PtSnS₄ (space group Pma2)
functional: PET-OMat-S (machine-learned potential)
E_form: -0.40 eV/atom

GaIn₃TeSe₂S (space group Cm), Cm-type order, 50% pairs of dissimilar atoms
functional: PET-OMAD-S (machine-learned potential)
remark: doubtful: it includes the strain energy of another functional's geometry
E_form: -0.44 eV/atom

Ni₃Co₂ (space group I4/mmm)
functional: WC
remark: doubtful: it includes the strain energy of another functional's geometry
E_form: -0.01 eV/atom

Au₂SrBaS₂Cl₂ (space group P4mm)
functional: TM
remark: doubtful: it includes the strain energy of another functional's geometry
E_form: -1.36 eV/atom

Hf4ZrVN4 (space group Cm)
functional: PBEsol
E_form: -1.48 eV/atom

SrBa₃Ge₂O₈ (space group Amm2)
functional: PBEsol
E_form: -2.50 eV/atom

Ni₄RuCo₃Si₄ (space group Cc)
functional: r²SCAN
E_form: -0.41 eV/atom

SrCu4P3 (space group P4/mmm)
functional: BLYP
E_form: -0.34 eV/atom

Ga2Al2NP3 (space group P3m1)
functional: RPA@r2SCAN
E_form: -0.58 eV/atom

Cu3HgTe4 (space group P-43m)
functional: r²SCAN
E_form: 0.00 eV/atom

K8NaLi3Sb4 (space group Imm2)
functional: PBEsol
E_form: -0.45 eV/atom

LaCu6As2 (space group P4/mmm)
functional: PBEsol
E_form: -0.35 eV/atom

RuLa₂LiO₆ (space group C2/m)
functional: r²SCAN
E_form: -2.76 eV/atom

TlCs₂Cl₃ (space group Immm)
functional: PET-OMAD-S (machine-learned potential)
E_form: -1.65 eV/atom

BeCdHgSe3 (space group Cm)
functional: PBEsol
E_form: -0.48 eV/atom

In₂Ta₂C (space group R3̄m)
functional: r2SCAN+SOC
E_form: -0.39 eV/atom